Calculated properties

Ta₁₂TlGe₃C₆Se₆ [#189] / r2SCAN / magnetic moment: 0.00 μB per atom
GeSbO₃(AsO₄) [#2] / r2SCAN+rVV10 (remark: or more) / hole mass in the heaviest direction: 50 mₑ
Zr2Ni2Sn [P42/mnm] / r2SCAN / density: 8.16 g/cm³ / energy above competing phases: 37 meV/atom / cohesive energy: 5.39 eV/atom / states at Fermi level: 0.54 per eV per atom
Hg2SbF6 [P-1] / r2SCAN+rVV10 / bulk modulus: 26 GPa